DFT results

Task: estimate the OFR2 result for Nb1 O5 V1 [Pmn2$_1$, orthorhombic].
Answer: electron effective mass m* 1.47 m₀

Q: What does PBEsol give for As1 B7 N2 P4 [R3m, rhombohedral]?
A: The incompressibility is 186 GPa.

Task: estimate the HSE06 result for Al1 Fe1 O6 Sr2 [Fm$\bar{3}$m, cubic] (remark: not the ground state).
Answer: polycrystalline shear modulus in the Voigt-Reuss-Hill approximation 117.0 GPa, isotropic Young's modulus in the Voigt–Reuss–Hill (VRH) scheme 288.2 GPa, highest zone-center phonon frequency of the computed cell 776.8 cm⁻¹, largest local magnetic moment (spin contribution) 2.681 μB, ν$_H$ 0.231 and longitudinal wave speed c$_L$ in a polycrystal 7.792 km/s

Task: estimate the r²SCAN+D3(BJ) result for Br1 F1 I1 Sc1 [R3m, rhombohedral] (remark: doubtful).
Answer: electron effective mass m* 1.27 m₀

Task: estimate the PBEsol result for Ca1 Fe1 O1 S1 [P2$_1$, monoclinic].
Answer: net magnetization 0.00 Bohr magnetons per atom

Task: estimate the MS-B86bl result for ZnTiGa2 [P4/mmm].
Answer: DOS within ~0.2 eV of E$_F$ 0.274 states/eV per atom and avg. Fermi velocity v$_F$ 7.158 10⁵ m/s

Q: What does PBEsol give for ordered CaTe$_{0.25}$Se$_{0.75}$ [R$\bar{3}$m, rhombohedral]?
A: The lowest zone-center optical phonon frequency (negative if imaginary) is 67.36 cm⁻¹, the average high-frequency dielectric constant is 6.181, the polarization-averaged long-wavelength refractive index is 2.486 and the optical birefringence (extraordinary minus ordinary) is -0.017.

Task: estimate the WC result for ordered CuGa$_{0.5}$Al$_{0.5}$Te$_2$ [I$\bar{4}$, tetragonal] (remark: doubtful).
Answer: electron effective mass m* 0.21 m₀

Q: What does PBEsol give for ordered PbHg$_2$S$_{0.5}$Te$_{2.5}$ [P3m1, trigonal] (keeping the Cd$_2$Hg$_4$STe$_5$ lattice)?
A: The lowest zone-center optical phonon frequency (negative if imaginary) is -28.15 cm⁻¹.

Task: estimate the HSE06 result for ordered Zr$_{0.5}$Ti$_{1.5}$OS [P3m1, trigonal].
Answer: enthalpy of formation -1.85 eV atom⁻¹

Q: What does r2SCAN give for ordered In$_{0.5}$Al$_{0.5}$BP$_2$ [Pm, monoclinic]?
A: The mean separation ⟨d⟩ between boron and its 4 closest neighbors is 2.114 angstrom.

Task: estimate the PBEsol result for HgTlBiSnBr4 [Cm] (remark: doubtful: it relaxed to a cell whose proportions differ from the given one's by over 8%).
Answer: electron effective mass m* 0.24 m₀

Q: What does HSE06 give for As1 Cd4 I2 Sb1 [I$\bar{4}$, tetragonal]?
A: The calculated band gap E$_g$ is 1.40 eV.

Task: estimate the PET-OMAD-S (machine-learned potential) result for P1 Si1 W2 [P4mm, tetragonal].
Answer: polycrystalline shear modulus in the Voigt-Reuss-Hill approximation 150.7 GPa, isotropic Young's modulus in the Voigt–Reuss–Hill (VRH) scheme 371.8 GPa, c$_{11}$ 368.0 GPa, c$_{12}$ 168.9 GPa, c$_{13}$ 153.1 GPa and c$_{33}$ 411.6 GPa

Q: What does r2SCAN give for Au1 Pd1 Ti4 [Cmmm, orthorhombic] (remark: without LO-TO splitting)?
A: The highest phonon wavenumber at q = 0 (without LO–TO splitting) is 310 cm⁻¹.

Task: estimate the r²SCAN+D4 result for Cd1 S3 Zn2 [Cc, monoclinic] (external pressure of 8 GPa).
Answer: average high-frequency dielectric constant 5.506 and polarization-averaged long-wavelength refractive index 2.346

Q: What does HSE06 give for Ag2 Al1 Sb1 Se4 [I$\bar{4}$, tetragonal]?
A: The electron effective mass m* is 0.69 m₀.

Q: What does PBEsol give for ordered Cs$_{0.5}$Rb$_{0.5}$K$_2$TeH [I4/mmm, tetragonal] (-3% [110] uniaxial strain)?
A: The strain energy E$_s$ is 2.713 meV atom⁻¹ and the uniaxial tensile stress (negative in compression) is -0.913 GPa.

Task: estimate the PET-OMat-S (machine-learned potential) result for ordered Cd$_{0.75}$Hg$_{0.25}$S$_{0.5}$Se$_{0.5}$ [R3m, rhombohedral].
Answer: c$_{44}$ 13.81 GPa, ν$_H$ 0.348, longitudinal wave speed c$_L$ in a polycrystal 3.508 km/s, transverse wave speed c$_T$ in a polycrystalline solid 1.692 km/s and Debye temperature from elastic constants 186.0 K

Q: What does HSE06 give for Cu5 F8 La1 [I$\bar{4}$m2, tetragonal] (remark: doubtful: two programs disagree under PBEsol)?
A: The V/N is 15.7 Å³ per atom.

Task: estimate the PBEsol+DMFT result for Fe1 Pd1 Pt2 [P4/mmm, tetragonal] (-1.5% [110] uniaxial strain).
Answer: largest long-lived d-shell local moment in the paramagnetic state 2.929 μB and maximum equal-time d-shell moment 3.062 μB

Q: What does PBEsol+DMFT give for Cl4 Mo1 O1 Tl1 [C2, monoclinic] ((100)-plane biaxial strain: -0.75%)?
A: The calculated band gap E$_g$ is 0.55 eV.

Q: What does r²SCAN+rVV10 give for In4 Sn1 Te7 [P$\bar{3}$m1, trigonal]?
A: The DOS within ~0.4 eV of E$_F$ is 0.287 states/eV per atom.

Task: estimate the HSE06 result for stannite-type Ag$_2$ZnSnS$_4$ ((001)-plane biaxial strain: +1.5%).
Answer: V/N 23.5 Å³ per atom